Calculated properties

With HSE06 on r2SCAN+rVV10 geometries, we obtain for layered hexagonal (held flat) AlN with Sc on 50% of the cation sites (clamped to the wurtzite phase's (0001) plane at 0% biaxial strain, one quasi-random Al24Sc24N48 cell) (remark: this method missed its lab check) a computed band gap (counting any defect levels) of 2.03 eV.

Calculations on antipolar orthorhombic (Pbca) Hf0.5Zr0.5O2 with Sc on 6.25% of the cation sites and compensating vacancies on 1.56% of the O sites (clamped to the polar phase's (001) plane at -3% biaxial strain, in its own lowest orientation, one quasi-random Hf15Zr15Sc2O63 cell) with HSE06 on r2SCAN+rVV10 geometries (remark: not checked against measurements) yield a computed band gap (counting any defect levels) of 5.13 eV.

With r2SCAN, we obtain for wurtzite AlN with Gd on 33.3% of the cation sites ((0001) film at +1% biaxial strain, one quasi-random Al32Gd16N48 cell) (remark: the same calculation in HSE06 missed its lab check; 4f levels left out) a computed band gap (counting any defect levels) of 2.89 eV.

With HSE06 on r2SCAN+rVV10 geometries, we obtain for perovskite-phase SrTiO3 with Ta occupying 1 of the Ti sites and N occupying 1 of the O sites in 8 formula units (energetically preferred among sampled configurations, mechanically free, P1 structure) (remark: not checked against measurements) a computed band gap of 3.05 eV.

With HSE06 on r2SCAN+rVV10 geometries, we obtain for wurtzite-type AlN with Sc substituting 25% of the cations in c-axis-oriented columns (no applied stress, Al36Sc12N48 supercell, polarity inversion in 48 f.u. via the lowest-energy unconstrained route found) a computed band gap (at the transition state) of 3.97 eV.

With HSE06 on r2SCAN+rVV10 geometries, we obtain for anatase-phase TiO2 in which 1 Y and 1 Sb replace Ti atoms in a cell of 8 formula units (energetically preferred among sampled configurations, mechanically free, P1 structure) (remark: not checked against measurements) a computed band gap of 3.81 eV.

Calculations on a stack of α-In2Se3 (fourfold side down), α-In2Se3 (fourfold side up) and α-In2Se3 (fourfold side down) (bottom to top) in AbBcA CaBbC AbBcA stacking (registry given bottom first, anions in caps) with rev-vdW-DF2 (remark: not checked against measurements) yield a computed band gap of 0.34 eV.

Calculations on ZrO2 with the monoclinic P21/c structure, Al acceptors on 6.25% of the cation sublattice, O-site vacancies (1.56%) providing charge compensation (lattice-matched to the polar phase's (001) plane under +1% biaxial strain, own minimum-energy orientation, cation disorder from a single Zr30Al2O63 SQS) with HSE06 on r2SCAN+rVV10 geometries (remark: not checked against measurements) yield a computed band gap (counting any defect levels) of 5.30 eV.